1. In-Ga-Zn oxide (amorphous, 4:1:1 metal atomic ratio), Zn atom (neighbours O at 1.95, 1.96, 1.97 and 2.00 Å; nearest metal In at 3.02 Å; 2.5 Å from the defect) at interstitial H (charge +1; as a hydroxyl; nearest metals Zn at 2.5 Å, In at 2.6 Å, In at 2.6 Å, In at 3.3 Å and Zn at 3.4 Å): r²SCAN (remark: not checked against measurements; a learned potential made the glass; without the cell's charged background, about 0.2 eV higher per unit of positive charge; with the core hole its sign may differ) initial-state Zn 1s binding-energy shift (relative to its element's mean in the defect-free film) -0.18 eV, initial-state Zn 1s binding-energy shift (relative to the same atom without the defect) 0.12 eV
2. CHF3 on the pristine bixbyite Y2O3 (111) surface, molecular adsorbate, areal density 0.52 nm⁻²: rev-vdW-DF2//r2SCAN+rVV10 (remark: not checked against measurements) adsorption energy (negative if bound) -0.62 eV
3. In-Ga-Zn oxide (amorphous, 1:3:2 metal atomic ratio), Ga atom (with a share of the trapped electrons; neighbours O at 1.86, 1.87 and 1.89 Å; nearest metal In at 2.54 Å; 3.36 Å from the defect) at interstitial H (charge -1; as a hydroxyl; nearest metals Ga at 2.4 Å, Ga at 2.7 Å, Ga at 2.7 Å, In at 2.7 Å and In at 2.8 Å): r²SCAN (remark: such values missed their lab check; a learned potential made the glass; metals trap two of the electrons, and in HSE06 such forms are almost never as stable as charge +1) quadrupole coupling C_Q of ⁷¹Ga -13.7 MHz, field-gradient asymmetry η 0.68
4. hydroxylated rutile SnO2(110), with 4.7 terminal OH and 4.7 bridging OH per nm², after replacing 2.3 OH per nm² by Br, 1.29 nm² cell: HSE06//r2SCAN+rVV10 (remark: sensitive to the slab's thickness) shift of the vacuum level from the unmodified surface (against the potential deep in the slab) 0.47 eV
5. GaN (wurtzite), Gd content 33.3% of cation sites, -3% biaxially strained (0001) film, disorder represented by a single Ga32Gd16N48 SQS, concerted polarization flip through the flat-layered hexagonal structure: r²SCAN spontaneous polarization (half the charge switched along c) 121.6 μC/cm²
6. dissociation of adsorbed cyclo[C(CH2)CHCHCHCH] into adsorbed cyclo[C(CH2)CCHCHCH] and adsorbed H on the Si-terminated ZrSi2(021) slab (axis convention c < a < b): optB88-vdW//rev-vdW-DF2 (remark: the same calculation in rev-vdW-DF2 missed its lab check) activation barrier from the adsorbed reactant 0.81 eV, energy of the transition state relative to the gas-phase reactant -1.44 eV
7. a free-standing (011) film of 8 cation layers cut from non-polar orthorhombic (Pbcn) HfO2, indexed on a 4.9 × 5.7 × 5.2 Å cell, with 2 H2O taken up on each face per 38 Å² cell: r2SCAN+rVV10 (remark: not checked against measurements; sensitive to the arrangement of H) effective coordination number in cation layer 7 (counted from the face with the higher vacuum level) 5.8, effective coordination number in cation layer 8 (counted from the face with the higher vacuum level) 5.2
8. polar orthorhombic (Pca21) ZrO2 with Y on 6.25% of the cation sites and W on 3.12% of the cation sites, fully relaxed (zero stress), one Zr29Y2WO64 SQS realization, single ferroelectric domain, Voigt axes 1 ∥ long lattice vector and 3 ∥ P counted from fluorite: LDA (remark: not checked against measurements) elastic constant C44 85 GPa, elastic constant C55 89 GPa, elastic constant C66 125 GPa
9. (Zn, Hf)-codoped w-AlN with Zn on 8.33% and Hf on 8.33% of cation sites, (0001) film, biaxial strain ε = 0%, one quasi-random cation arrangement in an Al40Zn4Hf4N48 cell: HSE06 on r2SCAN+rVV10 geometries (remark: this method missed its lab check) calculated band gap (counting any defect levels) 3.74 eV
10. sapphire (Al2O3), Y-on-Al substitution neighboring a missing Al atom, charge 0, spin 1/2, about C1 symmetry, nucleus: O with 3 Al at 1.87 to 1.98 Å, with the most spin: DD-PBE0 on HSE06 geometries (remark: a lower, rearranged state exists) isotropic ¹⁷O hyperfine coupling a -61.0 MHz, axial ¹⁷O hyperfine coupling b (A∥ = a + 2b) -130 MHz, quadrupole coupling eQVzz/h of ¹⁷O -14.0 MHz, net spin on the atom (in its Voronoi cell) 0.849 electrons
11. the first intermediate in the aqueous cleavage of the Ge-Si bond of Ge(OH)2-Si on an edge of a ten-atom cage cut from silicon and capped with H, as on a (100) face, with Si elsewhere (a cluster model of SiGe) by HF, 3 further explicit waters, etchant at 1 mol/L, associative path; at this point: adduct: ωB97M-V/SMD//B3LYP-D4 Ge-Si Wiberg bond order (bond to the leaving group) 0.92, intrinsic atomic orbital charge on the central Ge 0.90 e, intrinsic atomic orbital charge on the leaving Si 0.05 e, Ge-F Wiberg bond order (new bond) 0.29
12. baddeleyite-type (P21/c) Hf0.5Zr0.5O2 with Sr substituting 3.12% of the cations, dopant-compensating vacancies on 1.56% of the O sites and additional uncompensated vacancies on 1.56% of the O sites, cell and ions relaxed to zero stress, single Zr16Hf15SrO62 SQS cell: r2SCAN+rVV10 (remark: not checked against measurements) Hill bulk modulus 168 GPa, Hill shear modulus 92 GPa
13. interstitial hydrogen near the interface between amorphous Al2O3 and bixbyite In2O3(001), 2.3 Å into bixbyite In2O3 from interface 1, bonded to 1 O in charge state +1 and to 2 In in charge state -1: TASK (remark: one site in one model; its depth differs with its charge; the same calculation in HSE06 missed its lab check) effective correlation energy U (charge 0) -3.93 eV
14. amorphous In-Ga-Zn oxide (In:Ga:Zn = 3:2:1), O atom (bonded to 2 In and 1 Ga; 2.48 Å from the defect) at an O vacancy holding two H (charge 0; as two H on metals; the missing O was bonded to 3 In and 1 Ga; nearest metals In at 2.1 Å, Ga at 2.2 Å, In at 2.4 Å, In at 2.4 Å and Ga at 3.7 Å): LAK on r2SCAN geometries (remark: such values missed their lab check; a learned potential made the glass) quadrupole coupling C_Q of ¹⁷O 4.55 MHz
15. wurtzite GaN in P63mc, B on Ga's site next to Ca on Ga's site, net spin 1 μB at charge 0 and 0 μB at charge -1: HSE06 + one-dimensional multiphonon theory (remark: from an extrapolated curve; near or past the s-wave limit, so it only shows fast capture; such values missed their lab check badly, and real capture can be far faster) direct multiphonon capture cross-section at 300 K (hole capture at charge -1) 1.3e-13 cm², direct multiphonon capture cross-section at 150 K (hole capture at charge -1) 1.9e-13 cm², direct multiphonon capture cross-section at 450 K (hole capture at charge -1) 1.2e-13 cm², direct multiphonon capture coefficient at 300 K (hole capture at charge -1) 1.4e-06 cm³/s, activation energy of the capture cross-section near 300 K (hole capture at charge -1) -0.01 eV
16. single Pb atom on unsupported 1H-phase MoTe2 monolayer with one substitutional O at an upper-face Te site: rev-vdW-DF2 on r2SCAN+rVV10 geometries (remark: the same calculation in r2SCAN+rVV10 missed its lab check; the saddle is unconfirmed) energy relative to the free atom (at the transition state for passing through) 1.48 eV, energy relative to an adatom on the pristine sheet (at the transition state for passing through) 2.62 eV
17. GaAlSb2 in P-4m2, tetragonal, P-on-Ga substitution, ordered alloy: DD-RSH-CAM (remark: a charge may not be stable; spin-orbit coupling matters here, and is left out) transition level above valence band (+2/+1) 0.27 eV, transition level below conduction band (+2/+1) 0.90 eV
18. the third transition state in the aqueous cleavage of the Si-Si bond of Si(OH)3-SiH2PH2 (a cluster model of phosphorus-doped silicon) by OH⁻, 3 further explicit waters, etchant at 1 mol/L, associative path; at this point: H transfer: ωB97M-V/SMD//B3LYP-D4 intrinsic atomic orbital charge on the central Si 1.91 e, intrinsic atomic orbital charge on the leaving Si 0.03 e
19. a 3-atom Ru cluster on bare monoclinic WO3(001), unreacted with the surface: r2SCAN+rVV10 (remark: this method missed its lab check; an atom lies within the surface) energy of the heaped or upright form less the flat-lying form 0.60 eV
20. reaction of aqueous HF2⁻ with Si(OSiH3)(SiH3)2-H (a cluster model of the native oxide on silicon) that breaks the Si-H bond, 3 added explicit waters, c(etchant) = 1 mol/L, along the associative path: LC-ωPBE-D3(BJ)/SMD//B3LYP-D4 (remark: this method missed its lab check; the change with temperature is unreliable) log10 of the Eyring rate per bond in s⁻¹ (80 °C, 1 mol/L of etchant) 0.7
21. 7-cation-layer free-standing (0001) slab of hexagonal wurtzite ZnO (P63mc), 2×2 cell, with 2 × (OH⁻ added on the positive face and H⁺ added on the negative face), doped with 1 In for Zn and 1 N for O per 36 Å² cell, dopants in the middle layers: one-shot HSE06 on r2SCAN+rVV10 orbitals and geometries (remark: not checked against measurements) solution energy (taking up bixbyite In2O3 and NH3 and giving off wurtzite ZnO and H2O) 2.165 eV per In
22. diamond-cubic Ge, substitutional Hg dopant, at the measured lattice, charge -1, spin 1/2, about Cs symmetry, nucleus: Ge with 3 Ge at 2.42 to 2.45 Å and 1 Hg at 2.51 Å, 4.1 Å from the atom with the most spin, mean of 2 alike: DD-PBE0 on HSE06 geometries (remark: probably depends on the cell's size; sensitive to the k-mesh) net spin on the atom (in its Voronoi cell) 0.037 electrons
23. amorphous ternary oxide containing gallium and zinc in a mole ratio of 5 to 1, O atom (bonded to 2 Ga and 1 Zn; to 3 Ga without the defect; 3.93 Å from the defect) at interstitial H (charge -1; as H on metal; nearest metals Zn at 1.7 Å, Ga at 1.7 Å, Zn at 2.5 Å, Ga at 2.9 Å and Ga at 3.1 Å): LAK on r2SCAN geometries (remark: such values missed their lab check; a learned potential made the glass; usually not the lowest form at this charge; the sign means little, as η is near 1) quadrupole coupling C_Q of ¹⁷O -3.64 MHz
24. 3C-SiC (F-43m) with Se on 6.25% of the C sites (3.0×10²¹ cm⁻³), periodic array of neutral dopants, at the undoped r2SCAN lattice, no spin-orbit coupling: LAK on r2SCAN geometries (remark: not checked against measurements) Fermi level above the conduction band edge (undoped host with as many electrons in rigid bands) 1.380 eV, density of states at the Fermi level (undoped host with as many electrons in rigid bands) 8.2e+21 per eV per cm³
25. zinc blende AlN with Sr on 25% of the cation sites and Ge on 25% of the cation sites, stress-free, one quasi-random Al24Sr12Ge12N48 cell: LDA (remark: not checked against measurements) energy relative to the wurtzite phase 115.0 meV per formula unit
26. amorphous HfF4, ligand transfer F* + SOCl2 → Cl* + SOFCl, which hands Cl to a top Hf atom (originally bonded to 6 F), 1.39 nm² supercell: r2SCAN+rVV10 (remark: one site of one small amorphous model) length of the new Cl-Hf bond in the product 2.31 Å
27. tetragonal SrTiO3(001) in a reconstructed, hydroxylated SrO-terminated form with OH shared between two Sr and lattice OH, after F substitution of 3.3 OH nm⁻², reaction OH(surface) + 1/2 F2(g) → F(surface) + 1/2 O2(g) + 1/2 H2(g), 1.21 nm² supercell: HSE06//r2SCAN+rVV10 (remark: not checked against measurements) mean reaction energy (from zero up to this coverage) -1.08 eV
28. RuSi in Pm-3m, cubic, K-on-Ru substitution: r²SCAN (remark: not checked against measurements; may not be converged with the cell's size) solution energy (against bulk K and bulk Ru) 8.22 eV
29. decomposition of surface-bound Al(CH3)Cl2 to surface-bound AlCl2 and CH3 on aluminum-terminated Ni2Al3(10-11): RPBE//rev-vdW-DF2 activation barrier from the adsorbed reactant 0.66 eV, energy of the transition state relative to the gas-phase reactant -0.95 eV
30. Zn2SnO4 (P4122), with 25% of Sn replaced by Ta (3.1 × 10^21 cm^-3), periodic charge-neutral doping, pristine r2SCAN lattice constants, SOC not included: HSE06 on r2SCAN geometries (remark: not checked against measurements) calculated band gap of the undoped host 3.228 eV
31. structurally distorted (100)-oriented cubic TaN with a bare surface, surface Ta atom (bonded to 5 N, and to F of the adsorbate; 0.5 Å below the adsorbate-free surface's top heavy atom; one of 4 alike) beside reacted SF4 (split into S (on Ta) and 4 × F (on Ta)), adsorbed at an areal density of 0.65/nm²: PBEsol ΔSCF on r2SCAN+rVV10 geometries (remark: its lab check passed, but had no case like this; the thin slab distorts; the surface is metastable, as it has a lower form; the slab is probably too thin, so it may be 0.4 eV off; its calibration, in a metal, may not carry over; other products may be lower) core-level Ta 4f7/2 binding energy (from the Fermi level, calibrated to one measured line) 24.19 eV
32. amorphous ternary oxide containing indium and zinc in a mole ratio of 5 to 1, O atom (bonded to 2 In and 2 Zn; 3.04 Å from the defect) at an O vacancy (charge +2; the missing O was bonded to 2 In and 1 Zn; nearest metals Zn at 2.1 Å, In at 2.5 Å, In at 2.5 Å, Zn at 2.6 Å and In at 3.4 Å): r²SCAN (remark: not checked against measurements; a learned potential made the glass; without the cell's charged background, about 0.2 eV higher per unit of positive charge; with the core hole its sign may differ) initial-state O 1s binding-energy shift (relative to its element's mean in the defect-free film) -0.09 eV, initial-state O 1s binding-energy shift (relative to the same atom without the defect) 0.17 eV